{"formula": "Na2MgSbH", "sg": "P4/mmm", "xc": "PET-MAD-S 1.6 (machine-learned potential)", "remark": "without LO-TO splitting", "highest phonon wavenumber at q = 0 (without LO–TO splitting) [cm^-1]": 903}
{"formula": "α-Bi2SeO5", "sg": "Aem2", "case": "ε_biax = +1.6% in the (100) plane", "xc": "r²SCAN+D3(BJ)", "remark": "without LO-TO splitting", "highest phonon wavenumber at q = 0 (without LO–TO splitting) [cm^-1]": 816}
{"formula": "Nb3TiCN2", "sg": "Imm2", "xc": "HISS", "calculated electronic band gap [eV]": 0.00}
{"formula": "MgCu4Sn intermetallic", "sg": "F-43m", "case": "ε_biax = +2% in the (001) plane", "xc": "DFT (PBEsol)", "atomic volume [Å3/atom]": 14.4}
{"formula": "indium aluminum antimonide InAl4Sb5", "sg": "Cm", "xc": "DFT (PBEsol)", "calculated direct band gap [eV]": 1.046}
{"formula": "Ga3BN4", "sg": "P-43m", "xc": "TPSS", "ΔH_mix relative to BN (F-43m) and GaN (F-43m) [meV atom⁻¹]": 195.6}
{"formula": "SnSiO4", "sg": "Cmmm", "case": "+1% axial strain in the [001] direction", "xc": "HSE06 hybrid DFT", "calculated electronic band gap [eV]": 4.06}
{"formula": "HfFe2Sn intermetallic", "sg": "Fm-3m", "xc": "r2SCAN meta-GGA", "highest phonon frequency at q = 0 for the cell used in the calculation [cm^-1]": 263.6}